Computed values

4H-SiC (P63mc), In on Si's site, 4H polytype, charge 0, spin 1/2, on the hexagonal site of Si, about C1 symmetry, nucleus: C with 4 Si at 1.88 to 1.89 Å, 5.93 Å from the atom with the most spin / r²SCAN on HSE06 geometries (remark: in a test radical the isotropic part was over 25% off the all-electron value) / ¹³C Fermi contact term a: 13.3 MHz / dipolar ¹³C hyperfine coupling constant T (A∥ = a_iso + 2T): 8.54 MHz
gas-phase dissociative electron attachment e⁻ + ZnEt(NHMe) → ZnEt⁻ + NHMe / PBE0-D3(BJ)//ωB97X-D3(BJ) (remark: not checked against measurements) / E_th (thermochemical, 0 K): 2.31 eV
c-Si, point defect Vac_Si, spin state with total moment 1 μB for defect charge -1 and 0 μB for defect charge -2 / HISS (remark: the spin is unsure) / configuration coordinate displacement ΔQ for the -1/-2 transition: 6.48 amu^½ Å / max. atomic displacement, -1/-2: 0.85 Å
TaSi2 (P6222), point defect Mo_Ta / RPBE on r²SCAN geometries (remark: not checked against measurements) / Mo impurity formation energy, referenced to bulk Mo and bulk Ta: 0.17 eV
ZB InAs, point defect N_As, charge state q = 0 / r²SCAN + T-matrix (remark: not checked against measurements; the host's gap nearly or wholly closes in this functional) / phonon-scattering resonance frequency f_res: 2.5 THz
Fe atom at an interstitial site inside a suspended 2H-WS2 monolayer / dielectric-dependent range-separated hybrid r²SCAN (remark: the same atoms are lower as another defect; such values missed their lab check) / E(1+/2+) - E_VBM: -0.05 eV / E_CBM - E(1+/2+): 2.98 eV / position of the +2/+1 defect transition level relative to E_vac: -6.48 eV / E(1-/1+) - E_VBM: 1.65 eV / E_CBM - E(1-/1+): 1.28 eV / position of the +1/-1 defect transition level relative to E_vac: -4.78 eV
the gas-phase ion-pair formation e⁻ + CHCl=CHCl → CHCl⁺ + CHCl⁻ + e⁻, parent molecule: (Z)-1,2-dichloroethylene / B2GP-PLYP-D3(BJ)//ωB97X-D3(BJ) (remark: not checked against measurements) / E_th (thermochemical, 0 K): 14.46 eV
Si3H8* on Si-terminated C54-TiSi2(111) / r²SCAN+rVV10//rev-vdW-DF2 (remark: the same calculation in rev-vdW-DF2 missed its lab check on binding energies; some starts fell apart, so it may be short-lived) / adsorption Gibbs free energy ΔG_ads(T, p) at T = 200 °C and p = 10 Pa, harmonic approximation: 0.52 eV / adsorption Gibbs free energy ΔG_ads(T, p) at T = 300 °C and p = 10 Pa, harmonic approximation: 0.80 eV / adsorption Gibbs free energy ΔG_ads(T, p) at T = 400 °C and p = 10 Pa, harmonic approximation: 1.09 eV
amorphous oxide of In and Ga in the atomic ratio 2:1, O atom (bonded to 4 In; 3.82 Å from the defect) at interstitial H (charge -1; as a hydroxyl; nearest metals In at 2.5 Å, Ga at 2.5 Å, In at 2.6 Å, In at 2.6 Å and In at 2.9 Å) / LAK on r²SCAN geometries (remark: such values missed their lab check; a learned potential made the glass; it may ionize in a larger cell; metals trap two of the electrons, and in HSE06 such forms are almost never as stable as charge +1; includes a lasting rearrangement of the glass) / electric quadrupole coupling constant C_Q of the O-17 nucleus: 2.63 MHz
Ga2O3 in the amorphous state, Ga atom (bonded to 4 O at 1.81 to 1.86 Å) (the higher in coupling of 2 such), undefected host, quenched structure no. 4 / r²SCAN with semicore states (remark: such values missed their lab check; a learned potential made the glass) / ⁷¹Ga quadrupolar coupling constant C_Q: 10.8 MHz
gas-phase oxidative addition Rh(C2H4)(acac) + CH3CH2I → Rh(C2H4)(C2H5)(acac)I, acac: acetylacetonate / ωB97X-D3(BJ) / entropy of reaction at 298 K and 1 bar: -188.9 J/(mol K) / change in zero-point energy on reaction: 7.2 kJ/mol
the reaction cyclo[CCHCHCHCH]* → cyclo[CCCHCHCH]* + H* on Mo(110) / harmonic transition-state theory on rev-vdW-DF2 (remark: this method missed its lab check on barriers) / log10 k_fwd (s⁻¹) at 200 °C: 8.4 / log10 k_fwd (s⁻¹) at 300 °C: 9.3 / log10 k_fwd (s⁻¹) at 400 °C: 9.9 / log10 of the reverse rate constant in s⁻¹ at 300 °C, per site at unit coverages: 3.8